Simulation summary

Q: What does PET-OMAD-S (machine-learned potential) give for a neutral Si vacancy (next to 3 Mo, 5 Si and 2 W) in W2MoSi6 (space group C222) (36-atom cell, from the pure elements)?
A: The E_f is 1.02 eV.

Q: What does SevenNet-l3i5 (machine-learned potential) give for SnCaZn₂Hf₄O₁₂ (space group No. 71) (remark: doubtful: the cell and its end members may not have kept one structure)?
A: The formation energy referenced to the Im-3 phases of SnZn₃Hf₄O₁₂ and SnCa₃Hf₄O₁₂ is 8.535 meV/atom.

Q: What does PBE give for rock-salt InP (space group No. 225)?
A: The density of electronic states g(E) within roughly 0.2 eV on either side of the Fermi level is 0.561 states/eV per atom and the ⟨vF⟩ is 7.030 10⁵ m/s.

Q: What does r2SCAN give for an Ir atom occupying a Rh lattice site in MgRh₂O₄ (space group No. 141) (1 in 8)?
A: The a is 6.058 Å, the c is 8.570 Å, the average distance from the impurity site to the 6 nearest atoms is 2.077 Å and the change in average atomic volume is 0.573 %.

Task: estimate the r2SCAN result for a neutral Ge-on-Te antisite (next to 3 Bi and 3 Ge) in a sheet of ScGeBiTe₄ (28-atom cell) (remark: doubtful).
Answer: work function Φ 6.10 eV

Task: estimate the Stillinger-Weber (force field) result for the (11-20) surface of CdHg2S3 (space group P3m1) (8.3 Å film).
Answer: surface formation energy 0.75 J/m2

Task: estimate the LDA result for a 2D form of ordered W₀.₅Mo₀.₅O₃ (space group No. 31) (1 layer) (remark: doubtful).
Answer: IP 8.11 eV

Q: What does PET-MAD-S 1.6 (machine-learned potential) give for a neutral S-on-W antisite in TaWS₄ (space group No. 164) (36-atom cell, from the pure elements) (remark: doubtful: it includes the strain energy of another functional's geometry)?
A: The E_f is 6.20 eV.

Measurements on CdTe (F-43m) find a longitudinal speed of sound of 3.4 km/s (zincblende, 300 K), a transverse speed of sound of 1.7 km/s (zincblende, 300 K) and a Debye temperature of 162.7 K (single crystal, from elastic constants).
Q: What does bond-order (force field) give for cubic CdTe?
A: The longitudinal sound velocity vl (polycrystalline) is 3.149 km s⁻¹, the transverse sound velocity vt of the polycrystalline aggregate is 1.642 km s⁻¹ and the Debye temperature from elastic constants is 168.7 K.

Q: What does PBEsol give for FeCo₄Ni (space group No. 156) (under +1% of biaxial strain in the (0001) plane)?
A: The a is 2.490 Å and the c is 11.92 Å.

Q: What does r2SCAN give for the (11-20) surface of CaFCl (space group P63/mmc) (7.9 Å film)?
A: The theoretical Eg (direct) is 6.160 eV.

Task: estimate the PBEsol result for SrCaTiRuO6 (space group Pmmm).
Answer: density of electronic states g(E) within roughly 0.4 eV on either side of the Fermi level 0.343 states/eV per atom, electron spin polarization in an energy window around EF -1.44 % and highest spin magnetic moment among all atomic sites 0.069 μB

Task: estimate the PBEsol result for the (11-20) surface of MgZn4S4Se (space group R3m) (5.8 Å film).
Answer: EA 3.51 eV

Q: What does r2SCAN give for the TiMoGe₂Si₂(1 1 0) surface (space group No. 22) (4.2 Å film)?
A: The density of electronic states g(E) within roughly 0.2 eV on either side of the Fermi level is 0.498 states/eV per atom.

Q: What does PET-OMAD-S (machine-learned potential) give for a neutral native Al interstitial in ordered Sc₀.₅Al₀.₅N (space group No. 156) (36-atom cell, from the pure elements)?
A: The E_f is 3.99 eV.

Task: estimate the PBE result for neutral interstitial H in A15 Ta₃Sb (32-atom cell).
Answer: largest displacement of a host atom 0.061 Å

Task: estimate the r2SCAN result for the LaCuAl₃(1 0 0) surface (space group No. 107) (8.5 Å film).
Answer: work function Φ 3.97 eV

Q: What does PBE give for a thin film exposing the (110) face of VB (about 8 Å thick, with Nb for the outermost V)?
A: The density of electronic states g(E) within roughly 0.2 eV on either side of the Fermi level is 0.564 states/eV per atom.

Q: What does LDA give for a neutral native W interstitial in ordered WS₁.₂₅Se₀.₇₅ (space group No. 6) (24-atom cell)?
A: The theoretical energy separation between the highest filled and lowest empty states is 0.000 eV.

Task: estimate the MACE-MPA-0 (machine-learned potential) result for a Pb atom occupying an Al lattice site (site 1 of 3) in MoAl₅ (space group No. 182) (1 in 30).
Answer: energy of substitution 2.36 eV

Q: What does PBE+D3(BJ) give for a 2D form of GaAsP₂ (space group No. 8) (1 layer) (remark: doubtful)?
A: The EA is 5.16 eV.

Task: estimate the PBE result for ordered Sn₀.₁Ge₀.₁Si₀.₈ (space group No. 1).
Answer: directionally averaged hole effective mass (harmonic mean) 0.198 m_e

Task: estimate the PBE result for the ScTaC₂(11-20) surface (space group No. 166) (6.3 Å film).
Answer: work function Φ 3.54 eV

Q: What does LAK give for the CaMgF₄(0 1 0) surface (space group No. 65) (7.1 Å film) (remark: doubtful: it includes the strain energy of another functional's geometry)?
A: The surface formation energy is 0.67 J/m2.